Calculated properties

Q: What does r2SCAN ΔSCF on r2SCAN+rVV10 geometries give for a C atom (in a molecule with no bond to the surface; bonded to 2 C and Si) of intact adsorbed SiPh(OMe)3 on α-cristobalite SiO2(101) slab with single (Q3) silanols at a coverage of 4.9 nm⁻² (coverage 0.61 × 10¹⁴ cm⁻²) (remark: its lab check passed, but had no case like this)?
A: The C 1s BE (vs. E_vac of the adsorbate-free surface, one-point calibration to experiment) is 290.39 eV.

Task: estimate the r2SCAN ΔSCF on r2SCAN+rVV10 geometries result for a C atom (in C2H6B; bonded to 3 H and B, and to Ir of the surface) of reacted BMe3 (split into C2H6B (on Ir) and CH3 (on Ir)) on bare Ir(111) (coverage 0.98 per nm²) (remark: its lab check passed, but had no case like this; other products may be lower).
Answer: C 1s binding energy (referenced to the Fermi level, calibrated to one measured line) 283.48 eV

Task: estimate the HSE06 ΔSCF on r2SCAN+rVV10 geometries result for a C atom (bonded to 3 H and O) of intact adsorbed MeOH on bare monoclinic HfO2(001) (coverage 0.95 per nm²) (remark: its lab check passed, but had no case like this; the surface is metastable, as it has a lower form; at best metastable, as a reacted form is lower).
Answer: C 1s BE (vs. E_vac of the adsorbate-free surface, one-point calibration to experiment) 292.58 eV

Q: What does PBEsol ΔSCF on r2SCAN+rVV10 geometries give for a C atom (in C13H17HfO; bonded to H, 2 C and Hf, and to Ru of the surface; one of 2 alike) of reacted Hf(MeCp)2Me(OMe) (split into C13H17HfO (on Ru) and CH3 (on Ru)) on bare Ru(0001) (coverage 0.63 per nm²) (remark: its lab check passed, but had no case like this; other products may be lower)?
A: The C 1s binding energy (referenced to the Fermi level, calibrated to one measured line) is 284.56 eV.

Q: What does HSE06 ΔSCF on r2SCAN+rVV10 geometries give for a C atom (bonded to 3 H and N; C-N 1.47 Å) of intact adsorbed Sn(NMe2)4 on pristine surface of amorphous InGaZnO4 (coverage 0.86 × 10¹⁴ cm⁻²) (remark: its lab check passed, but had no case like this; one small patch, and a learned potential made the glass)?
A: The C 1s BE (vs. E_vac of the adsorbate-free surface, one-point calibration to experiment) is 291.78 eV.

Q: What does PBEsol ΔSCF on r2SCAN+rVV10 geometries give for a C atom (bonded to 3 H and N; one of 8 alike) of intact adsorbed Hf(NMe2)4 on adsorbate-free Mo (110) facet (coverage 0.89 × 10¹⁴ cm⁻²) (remark: its lab check passed, but had no case like this; the hole is probably overscreened in this small cell; a charge-transfer final state, so the main line may lie higher)?
A: The C 1s binding energy (referenced to the Fermi level, calibrated to one measured line) is 286.43 eV.

Q: What does r2SCAN ΔSCF on r2SCAN+rVV10 geometries give for a C atom (bonded to H and 2 C, and to Si of the surface) of intact adsorbed MgCp2 on bare NiSi (010) substrate (Pnma axes, b < a, c) (coverage 0.89 × 10¹⁴ cm⁻²) (remark: its lab check passed, but had no case like this; the thin slab distorts; the surface is metastable, as it has a lower form; partly dissociated, with a bond stretched by over 18%; at best metastable, as a reacted form is lower)?
A: The C 1s binding energy (referenced to the Fermi level, calibrated to one measured line) is 284.37 eV.

Task: estimate the HSE06 ΔSCF on r2SCAN+rVV10 geometries result for a C atom (bonded to N and 3 C) of gaseous (tert-butylimido)tris(ethylmethylamido)tantalum (Ta(NtBu)(NEtMe)3) (isolated molecular species) (remark: its lab check passed, but lacked some of these elements).
Answer: C 1s XPS binding energy on the vacuum scale with single-line experimental calibration 290.85 eV and C 1s binding energy shift relative to C bonded to 4 H in gas-phase CH4 0.01 eV